DFT results

Be2V(PO4)2 [P-3c1, #165], double counting: following, bands: r2scan, kelvin: 600
functional: r2SCAN+DMFT at 600 K, paramagnetic
gap of the paramagnet by DMFT: 5.3 eV
paramagnet's largest lasting local moment along one axis by DMFT: 3.00 μB
largest instantaneous local moment along one axis by DMFT: 3.03 μB

lanthanum tritelluride (LaTe3) [Cmcm, #63]
functional: r2SCAN+rVV10
density: 6.70 g/cm³
cohesive energy: 4.19 eV/atom
states at Fermi level: 0.196 per eV per atom
experiment: density 6.88 g/cm³ (orthorhombic (pseudotetragonal))

Nb4V12BeB9(112) [P4/mcc, #124]
functional: DFT-r2SCAN
surface energy: 3.3 J/m²

Mg2SnMoSe6 [P1, #1], without spin polarization
functional: r2SCAN+rVV10
volume: 23 Å³ per atom

Fe3Ni2Cu3 [P4/mmm, #123]
functional: DFT-r2SCAN
remark: the magnetic order is undecided
largest atomic moment: 2.96 μB
magnetisation: 1.29 T
size of the spin polarisation at Fermi level: 50 %
lead of parallel spins over the best other order: 2 meV per magnetic atom

Y2CuHfO6 [P21/c, #14]
functional: DFT-r2SCAN
calculated band gap: 1.0 eV

Zn2InCrS5 [I4122, #98]
functional: r2SCAN+rVV10
net moment: 0.0 μB per atom

Al2Ge2O7(001) [P2/m, #10]
functional: DFT-r2SCAN
surface energy: 1.3 J/m²

GeTeS4 [P63/mmc, #194]
functional: r2SCAN+rVV10
density: 4.16 g/cm³
energy above competing phases: 257 meV/atom
cohesive energy: 3.09 eV/atom
states at Fermi level: 0.14 per eV per atom

Cu3Ga2Sb3 [P4/mmm, #123]
functional: r2SCAN+rVV10
volume: 19 Å³ per atom

ZnGa2SiO6 [P21/c]
functional: DFT-r2SCAN
volume: 10 Å³ per atom

YFeOs [Cmcm, #63]
functional: DFT-r2SCAN
density: 10.66 g/cm³
energy above competing phases: 29 meV/atom
cohesive energy: 5.84 eV/atom
states at Fermi level: 0.60 per eV per atom